{"formula": "Pb2SrHf2O7", "sg": "I4/mmm", "xc": "HSE", "ΔHf [eV/atom]": -2.6}